crystal & space group & method & result \\
\hline
Mg(NH3)2Cl2 & Imma & diffusion Monte Carlo on cohesion (with LDA's fixed nodes, against r²SCAN+rVV10) & diffusion Monte Carlo correction to the cohesive energy -0.03 eV per atom \\
ordered MgTe$_{0.2}$Se$_{0.8}$ & I-4m2 & derived from diffusion Monte Carlo on cohesion (with LDA's fixed nodes) and from the RPA on formation and cohesion (on r²SCAN's orbitals) & RPA underbinding in the cohesive energy 0.17 eV per atom \\
W$_{2}$MnB$_{2}$ & P4/mbm & r²SCAN+rVV10 & heat of formation -0.45 eV per atom \\
cubic perovskite RbPbCl$_{3}$ & - & AFQMC on cohesion (with the RPA's size correction) & AFQMC cohesive energy 3.32 eV per atom; correlation fraction of the cohesive energy (E$_{coh}$^corr/E$_{coh}$) 33 % \\